Calculated properties

KZnB3O6 [P-1] was studied in r2SCAN, where its average Bader volume of K equals 19.4 Å^3, its average Bader volume of Zn equals 11.5 Å^3, its average Bader volume of B equals 1.5 Å^3 and its average Bader volume of O equals 16.5 Å^3. Ba4Bi3SbO12 [C2/m] was studied in r2SCAN, where its average Bader volume of Ba equals 23.6 Å^3, its average Bader volume of Bi equals 15.1 Å^3, its average Bader volume of Sb equals 9.1 Å^3 and its average Bader volume of O equals 14.5 Å^3. HfZr2Ni2Pt2As4 [Pm] was studied in r2SCAN, where its average Bader volume of Hf equals 13.3 Å^3, its average Bader volume of Zr equals 13.6 Å^3, its average Bader volume of Ni equals 12.7 Å^3, its average Bader volume of Pt equals 21.3 Å^3 and its average Bader volume of As equals 20.1 Å^3. Within r2SCAN+rVV10, AuSn2SeS3 [R-3m] is found to have an average Bader volume of Au of 25.6 Å^3, an average Bader volume of Sn of 17.9 Å^3, an average Bader volume of Se of 35.7 Å^3 and an average Bader volume of S of 25.9 Å^3. La2Cu3Zn5 [P-4m2] was studied in r2SCAN, where its average Bader volume of La equals 22.6 Å^3, its average Bader volume of Cu equals 16.8 Å^3 and its average Bader volume of Zn equals 17.8 Å^3. Sr2FeInO5 [Cmc21] was studied in r2SCAN+U, where its average Bader volume of Sr equals 15.7 Å^3, its average Bader volume of Fe equals 9.2 Å^3, its average Bader volume of In equals 12.1 Å^3 and its average Bader volume of O equals 14.2 Å^3. CrNiRu3 [P21/m] was studied in r2SCAN, where its average Bader volume of Cr equals 9.5 Å^3, its average Bader volume of Ni equals 10.8 Å^3 and its average Bader volume of Ru equals 14.5 Å^3. Ba2As2Te5 [P21] was studied in r2SCAN+rVV10, where its average Bader volume of Ba equals 28.5 Å^3, its average Bader volume of As equals 23.2 Å^3 and its average Bader volume of Te equals 41.8 Å^3. K7Fe5S10 [C2/c] was studied in r2SCAN+rVV10, where its average Bader volume of K equals 21.3 Å^3, its average Bader volume of Fe equals 12.2 Å^3 and its average Bader volume of S equals 33.9 Å^3. Within r2SCAN+rVV10, Na2BiInCl6 [R3] is found to have an average Bader volume of Na of 9.2 Å^3, an average Bader volume of Bi of 21.1 Å^3, an average Bader volume of In of 31.4 Å^3 and an average Bader volume of Cl of 34.5 Å^3. Within r2SCAN, YCr4Fe8 [I4/mmm] is found to have an average Bader volume of Y of 14.3 Å^3, an average Bader volume of Cr of 11.6 Å^3 and an average Bader volume of Fe of 13.4 Å^3. Tl4AgPu3S8 [R-3m] was studied in r2SCAN+rVV10, where its average Bader volume of Tl equals 29.2 Å^3, its average Bader volume of Ag equals 19.1 Å^3, its average Bader volume of Pu equals 19.3 Å^3 and its average Bader volume of S equals 26.9 Å^3. Within r2SCAN, KBaPb4 [F-43m] is found to have an average Bader volume of K of 23.0 Å^3, an average Bader volume of Ba of 32.7 Å^3 and an average Bader volume of Pb of 39.2 Å^3. Within r2SCAN, Y3RhIr2Zn3 [P-62m] is found to have an average Bader volume of Y of 14.7 Å^3, an average Bader volume of Rh of 22.4 Å^3, an average Bader volume of Ir of 27.7 Å^3 and an average Bader volume of Zn of 15.9 Å^3. TlOs(SO4)2 [C2/m] was studied in r2SCAN, where its average Bader volume of Tl equals 30.6 Å^3, its average Bader volume of Os equals 13.3 Å^3, its average Bader volume of S equals 3.7 Å^3 and its average Bader volume of O equals 14.7 Å^3. BaSrAgGe [F-43m] was studied in r2SCAN, where its average Bader volume of Ba equals 28.0 Å^3, its average Bader volume of Sr equals 21.3 Å^3, its average Bader volume of Ag equals 33.8 Å^3 and its average Bader volume of Ge equals 40.8 Å^3. CsTaCl6 [C2/c] was studied in r2SCAN+rVV10, where its average Bader volume of Cs equals 35.8 Å^3, its average Bader volume of Ta equals 10.7 Å^3 and its average Bader volume of Cl equals 29.8 Å^3. CsPuI6 [P-1] was studied in r2SCAN+U, where its average Bader volume of Cs equals 43.0 Å^3, its average Bader volume of Pu equals 21.1 Å^3 and its average Bader volume of I equals 54.0 Å^3. CoOs(NH3)6(SCN)6 [P-1] was studied in r2SCAN+rVV10, where its average Bader volume of Co equals 7.8 Å^3, its average Bader volume of Os equals 15.6 Å^3, its average Bader volume of C equals 10.6 Å^3, its average Bader volume of N equals 17.0 Å^3, its average Bader volume of H equals 3.2 Å^3 and its average Bader volume of S equals 24.9 Å^3. Within r2SCAN, Fe7Ni [Im-3m] is found to have an average Bader volume of Fe of 11.5 Å^3 and an average Bader volume of Ni of 12.5 Å^3. ordered Zr2.5Ti0.5Ru2 [P4/mmm] was studied in r2SCAN, where its average Bader volume of Zr equals 14.6 Å^3, its average Bader volume of Ti equals 17.7 Å^3 and its average Bader volume of Ru equals 22.2 Å^3. Rb2Na3CuAs2 [P63/mmc] was studied in r2SCAN+rVV10, where its average Bader volume of Rb equals 31.2 Å^3, its average Bader volume of Na equals 11.9 Å^3, its average Bader volume of Cu equals 29.9 Å^3 and its average Bader volume of As equals 50.8 Å^3. Within r2SCAN, Y2(SeO4)3 [R-3c] is found to have an average Bader volume of Y of 12.7 Å^3, an average Bader volume of Se of 8.3 Å^3 and an average Bader volume of O of 18.6 Å^3. Within r2SCAN, Sc3Co2Pt [P4/mmm] is found to have an average Bader volume of Sc of 10.6 Å^3, an average Bader volume of Co of 20.6 Å^3 and an average Bader volume of Pt of 24.9 Å^3.